First-principles data

[optB88-vdW//rev-vdW-DF2] Ir(C2H4)2(acetylacetonate) adsorbed on the Ir(111) surface pre-covered by 5.0 C2H5 species per nm², 1.61 nm² cell, acac: acetylacetonate (remark: the same calculation in rev-vdW-DF2 missed its lab check on clean surfaces): adsorption energy E_ads (negative = bound) = -1.04 eV
[rev-vdW-DF2] CH3CH2I adsorbed on Rh(111) precovered with 3.0 CH2CHCH2 per nm², 1.01 nm² cell (remark: this method missed its lab check on clean surfaces): adsorption energy E_ads (negative = bound) = -0.98 eV, change in E_ads with respect to the pristine surface (positive = less strongly bound) = 0.36 eV
[RPBE//rev-vdW-DF2] HI–MoSi2(110) adsorption system (tetragonal substrate, molybdenum/silicon surface termination) (remark: the same calculation in rev-vdW-DF2 missed its lab check): adsorption energy E_ads (negative = bound) = -0.25 eV
[optB88-vdW//rev-vdW-DF2] TiI4 on Al-terminated Al3Ti(110) with 7.1 preadsorbed CH3 per nm², 1.4 nm² cell (remark: the same calculation in rev-vdW-DF2 missed its lab check on clean surfaces; the layer has a lower arrangement that the search missed; the search may have missed a lower arrangement of the layer; the layer is metastable): adsorption energy E_ads (negative = bound) = -0.62 eV
[r2SCAN+rVV10//rev-vdW-DF2] HCOOH adsorbed on Mo(110) already carrying 1.7 C6H6 adsorbates per square nanometre, 1.75 nm² cell (remark: the same calculation in rev-vdW-DF2 missed its lab check on clean surfaces): adsorption energy E_ads (negative = bound) = -1.92 eV
[RPBE-D3//r2SCAN+rVV10] BCl3 on the clean C(100) (2×1) surface, dimers symmetric, coverage 0.99 per nm², intact (remark: the same calculation in r2SCAN+rVV10 missed its lab check; at best metastable, as a reacted form is lower in r2SCAN+rVV10): adsorption energy (negative if bound) = -0.26 eV
[ωB97M-V//r2SCAN+rVV10] CH4 adsorbed on fluorinated bixbyite In2O3(111) with 10.1 F per nm², coverage 0.56 per nm², intact (remark: not checked against measurements; one of several forms of this termination): adsorption energy (negative if bound) = -0.30 eV
[rev-vdW-DF2] Br(ads) on Al3Ta(110) (Al termination, C precoverage 9.3 nm⁻²), 1.4 nm² cell (remark: this method missed its lab check on clean surfaces; the surface itself rearranges; the layer has a lower arrangement that the search missed; the search may have missed a lower arrangement of the layer; may include a further rebuilding of the surface): adsorption energy E_ads (negative = bound) = -4.25 eV
[rev-vdW-DF2//r2SCAN+rVV10] B2H6 adsorbed on GaN(0001), with OH on three in four of the top Ga atoms and H2O on the rest, coverage 0.95 per nm², intact (remark: not checked against measurements; the slab has an unscreened polarization field; the surface is metastable, as it has a lower form; at best metastable, as a reacted form is lower in r2SCAN+rVV10): adsorption energy (negative if bound) = -0.28 eV
[rev-vdW-DF2//r2SCAN+rVV10] GaMe3 adsorbed on bare rutile GeO2(110), coverage 0.93 per nm², intact (remark: not checked against measurements; depends on the slab's thickness; at best metastable, as a reacted form is lower in r2SCAN+rVV10): adsorption energy (negative if bound) = -0.78 eV
[RPBE//rev-vdW-DF2] ScCl3 adsorbed on Al/Sc-terminated Al3Sc(111) precovered with 5.2 C2H5 per nm², 1.16 nm² cell (remark: the same calculation in rev-vdW-DF2 missed its lab check on clean surfaces): adsorption energy E_ads (negative = bound) = -0.14 eV
[HSE06-D3//r2SCAN+rVV10] CF2 adsorbed on the bare (111) surface of Ge in a (2×2) adatom plus rest-atom reconstruction, coverage 0.60 per nm², intact (remark: the same calculation in r2SCAN+rVV10 missed its lab check; at best metastable, as a reacted form is lower in r2SCAN+rVV10; a bond of the surface opens): adsorption energy (negative if bound) = -1.92 eV